Simulation summary

* AlInO3 [No. 167]: PBE+D3(BJ) formation energy -2.3 eV/atom
* V2NiNa4O6 [No. 12]: PBE+U formation energy -1.8 eV/atom
* CuNiCo [No. 156]: GGA-PBE formation energy 0.1 eV/atom
* Hf2CSi [Pmmn]: GGA-PBE formation energy -0.7 eV/atom
* L12 Pd3La [No. 221]: SCAN formation energy -0.8 eV/atom
* Os2CsO6 [No. 227]: WC (remark: doubtful: it includes the strain energy of another functional's geometry) formation energy -1.3 eV/atom
* Bi6Se2Te7 [No. 12]: rev-vdW-DF2 formation energy -0.2 eV/atom
* PbHfSr2O6 [No. 225]: LAK formation energy -2.8 eV/atom